Crystal & Space group & Case & Theory & Remark & Result \\
\hline
diffusion of Ti along the Σ11 (113)[1-10] symmetric tilt GB in fcc Al & - & - & RPBE & the same calculation in r2SCAN missed its lab check; may depend on the cell's width & Em^[1-10] (Ti interstitial/interstitialcy) 0.60 eV; Em^[33-2] (Ti interstitial/interstitialcy) 1.30 eV \\
non-crystalline In–Ga–Zn oxide with [In]:[Ga]:[Zn] = 1:1:4 & - & O atom (bonded to 2 In and 2 Zn at 1.97 to 2.25 Å), quenched, defect-free, sample ID 6 & LAK on r²SCAN geometries & such values missed their lab check; a learned potential made the glass & oxygen-17 quadrupolar coupling C_Q -2.25 MHz \\
amorphous In-Ga oxide (In:Ga = 1:5) & - & O atom (bonded to 1 In and 2 Ga; 3.44 Å from the defect) at interstitial H (charge -1; as H on metal; nearest metals Ga at 1.6 Å, Ga at 1.7 Å, Ga at 2.7 Å, Ga at 3.1 Å and Ga at 3.1 Å) & HSE06 on r²SCAN geometries & such values missed their lab check; a learned potential made the glass; usually not the lowest form at this charge & oxygen-17 quadrupolar coupling C_Q 6.27 MHz \\
non-crystalline Ga-Zn oxide of metal composition Ga:Zn = 2:1 & - & O atom (bonded to 2 Ga and 1 Zn; to 2 Ga without the defect; 2.78 Å from the defect) at an O vacancy holding two H (charge 0; as two H on metals; the missing O was bonded to 2 Ga and 1 Zn; nearest metals Ga at 2.0 Å, Zn at 2.0 Å, Ga at 2.3 Å, Ga at 3.2 Å and Ga at 3.2 Å) & HSE06 on r²SCAN geometries & such values missed their lab check; a learned potential made the glass & oxygen-17 quadrupolar coupling C_Q 5.60 MHz \\
HfF4(100) with a single extra HfF4 formula unit & - & reaction HfH2* + F* + SiH4(g) → HfH3* + SiH3F(g) at the added Hf atom (originally bonded to 6 F), 1.52 nm² surface cell & HSE06-D3(BJ)//r²SCAN+rVV10 & not checked against measurements & reaction energy of the ligand uptake step 0.79 eV \\
SiMe3(OH) adsorbed on bare monoclinic HfO2(-111) & - & molecular adsorption, coverage 0.76 nm⁻² & RPBE-D3//r²SCAN+rVV10 & not checked against measurements; at best metastable, as a reacted form is lower in r2SCAN+rVV10 & binding energy to the surface (negative if bound) -1.38 eV \\
fluorinated anatase TiO2 (101) slab with 10.3 F atoms per square nanometre & - & reaction Ti(NMe2)* + 3 F* → Ti vacancy + TiF3(NMe2)(g) at a top Ti atom (originally bonded to 4 O and 2 F), 1.16 nm² surface cell & HSE06-D3(BJ)//r²SCAN+rVV10 & not checked against measurements & desorption energy (E_des) of the etch product 4.15 eV \\
the reaction CO2* → CO* + O* on Mo(321) precovered with 9.0 CO per nm² & - & 1.11 nm² cell & RPBE//rev-vdW-DF2 & the surface itself rearranges; the layer rearranges into a lower form than its reference; the layer rearranges into a higher form than its reference, and a lower one may exist; the layer has a lower arrangement that the search missed; the barrier may be far too high, as the path may not begin at the reactant's lowest pose; the search may have missed a lower arrangement of the layer & activation energy of the reverse reaction from the separately adsorbed products 0.55 eV \\
zinc-blende Si0.5Ge0.5 & - & silver atom occupying a silicon lattice site (Ag(Si)), an ordered alloy, charge 0, spin 1/2, about Cs symmetry, nucleus: Si with 4 Ge at 2.38 to 2.40 Å, 4.67 Å from the atom with the most spin, mean of 2 alike & PBEsol on HSE06 geometries & not the lowest state that a search found; not HSE06's ground state; may be spin-contaminated; sensitive to the k-mesh; rough, as it's sensitive to the k-mesh; the isotropic part lacks core polarization & isotropic HFCC of ²⁹Si -8.09 MHz; anisotropic ²⁹Si hyperfine constant b (A∥ = a + 2b) -2.52 MHz \\
Si-Si bond of the silicon cluster model SiH3-SiH3 undergoing oxidation by HO2⁻ in aqueous solution & - & without extra explicit H₂O, c(etchant) = 1 mol/L, stepwise oxidation route & LC-ωPBE-D3(BJ)/SMD//B3LYP-D4 & this method missed its lab check; the change with temperature is unreliable; with so few waters the barrier may be far off & per-bond log10 TST rate (rate in s⁻¹) for 1 M etchant at T = 80 °C 6.2 \\
3C-carborundum & F-43m & platinum atom occupying a silicon lattice site (Pt(Si)), 3C polytype, charge -1, spin 3/2, about Td symmetry, nucleus: Si with 4 C at 1.87 to 1.89 Å, 6.17 Å from the atom with the most spin, mean of 12 alike & HSE & the isotropic part lacks core polarization & isotropic HFCC of ²⁹Si -0.58 MHz; anisotropic ²⁹Si hyperfine constant b (A∥ = a + 2b) -0.25 MHz \\
ordered Hf0.5Zr0.5O2 & Pc & antimony atom occupying a hafnium lattice site (Sb(Hf)), μ_tot(q = -4) = 1 μB, μ_tot(q = -5) = 0 μB & r²SCAN & one charge is never the lowest (negative U); the same atoms are lower as another defect; an unsure charge correction; the host also self-traps holes; such values missed their lab check & PL FWHM (0 K, hole capture, initial charge -5) 0.43 eV \\
bare rhodium (111) substrate & - & band of the symmetric C-H stretch of CH3 bonded to three Rh (one mode per cell) at the reacting site after the step InMe3 → InMe2* + Me*, cell area 1.0 nm² & GGA-PBEsol & not checked against measurements; the product may have lower forms & infrared intensity I⊥ (per cell, field perpendicular to the surface plane) 0.1 km/mol \\
Ru(Me-amd)2(CO)2 adsorbed on Ru(0001) precovered with 4.4 C2H5 per nm² & - & 1.59 nm² cell, Me-amd: N,N'-dimethylacetamidinate & rev-vdW-DF2 & the layer rearranges into a higher form than its reference, and a lower one may exist; the search may have missed a lower arrangement of the layer & d_min(Ru_ads-Ru_surf) 2.78 Å; minimum bond length from adsorbed-species nitrogen to surface ruthenium 2.24 Å; minimum bond length from adsorbed-species carbon to surface ruthenium 2.04 Å; minimum bond length from adsorbed-species oxygen to surface ruthenium 2.14 Å; longest intra-adsorbate Ru-N bond length 2.23 Å; longest intra-adsorbate C-N bond length 1.48 Å \\
interstitial H in a non-crystalline In-Hf-Zn mixed oxide (In:Hf:Zn = 3:1:2 by moles of metal) & - & site average & HSE06 (relaxed in HSE06) + transition-state theory with r²SCAN prefactors & a learned potential made the glass; not checked against measurements; in r2SCAN it would probably ionise first at some sites & log10 of the jump rate in Hz at 100 °C, lowest-barrier H hop between metal neighbours, charge state -1 0.4; log10 of the jump rate in Hz at 250 °C, lowest-barrier H hop between metal neighbours, charge state -1 4.0; log10 of the jump rate in Hz at 400 °C, lowest-barrier H hop between metal neighbours, charge state -1 6.0 \\
SiO2 on Si0.75Ge0.25(001) pseudomorphic to Si & - & Si atom (bonded to 1 H at 1.50 Å and 4 O at 1.68 to 1.76 Å; bonded to the added H; 3.3 Å into the amorphous SiO2 from the interface) at interstitial H (charge -1; 4.5 Å into the amorphous SiO2 from the interface) in a stack & r²SCAN ΔSCF on HSE06 geometries & atoms' shifts narrowly missed their lab check; one small model of the interface; the alloy is an ordered stand-in; the frozen core made Si's shifts 12% too large in test molecules; includes this model's interface dipole & Si 2p core-level shift (CLS) from the mean binding energy inside the Si0.75Ge0.25 in the absence of the defect 1.87 eV \\